Computed values

Ta5Mn4Rh (P4/mmm, No. 123) by HSE06 hybrid DFT (remark: doubtful: it includes the strain energy of another functional's geometry) -> heat of formation 0.21 eV per atom
Y4Sc3GaC4O4 (Pm, No. 6) by GGA-PBEsol -> heat of formation -1.73 eV per atom
WMoS2Se2 (C2/m, No. 12) by r2SCAN+D3(BJ) -> heat of formation -0.84 eV per atom
Be4SiC3N8 (C2, No. 5) by PET-OMAD-S+D3(BJ) (machine-learned potential) -> heat of formation -0.76 eV per atom
FeNiGe (P-62m, No. 189) by r2SCAN meta-GGA -> heat of formation -0.08 eV per atom
Sr2Pd6Ga (C2/m) by BEEF-vdW -> heat of formation -0.62 eV per atom
CoNiIn6 (Pmn21) by r2SCAN meta-GGA -> heat of formation -0.06 eV per atom
MoWO3 (R3c, No. 161) by r2SCAN meta-GGA -> heat of formation -1.80 eV per atom
CuAg4Au3Al (Cm) by HSE06 hybrid DFT -> heat of formation -0.10 eV per atom
AgZnPS4 (I-4, No. 82) by r2SCAN meta-GGA -> heat of formation -0.49 eV per atom
Zn6Hg2S6TeSe (Imm2) by HSE06 hybrid DFT -> heat of formation -0.69 eV per atom
YRhAu2 (I-4m2, No. 119) by PET-MAD-S 1.6 (machine-learned potential) -> heat of formation -0.65 eV per atom
Y8IrZn2 (C2/m, No. 12) by PET-OMat-S (machine-learned potential) -> heat of formation -0.30 eV per atom
AgIn4AlTe8 (P-42m, No. 111) by PET-OMat-S (machine-learned potential) -> heat of formation -0.34 eV per atom
Sr2HfS4 (Pbam) by r2SCAN+SOC (remark: doubtful: it includes the strain energy of another functional's geometry) -> heat of formation -2.20 eV per atom
HCoOCl (P6_3mc, No. 186) by GGA-PBEsol -> heat of formation -0.74 eV per atom
YNiIn2 (Cmcm, No. 63) by HSE06 hybrid DFT (remark: doubtful: it includes the strain energy of another functional's geometry) -> heat of formation -0.56 eV per atom
Cs2BiF6 (Fm-3m, No. 225) by HSE06 hybrid DFT (remark: doubtful: it includes the strain energy of another functional's geometry) -> heat of formation -2.42 eV per atom
Pd4S (P-421c) by TM -> heat of formation -0.21 eV per atom [experiment: formation enthalpy -69.036 kJ/mol, or -0.1431 eV/atom (298 K)]
BaSrGeAs2 (P21) by GGA-PBEsol -> heat of formation -0.89 eV per atom
C15 TaV2 (Fd-3m) by PET-OMAD-S (machine-learned potential) -> heat of formation -0.09 eV per atom
VMo4GeSi2 (I4/mcm, No. 140) by r2SCAN meta-GGA -> heat of formation -0.36 eV per atom
cubic ZrV2O7 (Pa-3, No. 205) by vdW-DF-cx (remark: doubtful: it includes the strain energy of another functional's geometry) -> heat of formation -2.83 eV per atom
Mg2Pd3Sn3 (P63/mcm) by BEEF-vdW (remark: doubtful: it includes the strain energy of another functional's geometry) -> heat of formation -0.44 eV per atom